C2 O1 Ti3 (space group C2/m)
functional: DFT (r2SCAN)
Debye temperature ΘD from the average sound velocity: 897.9 K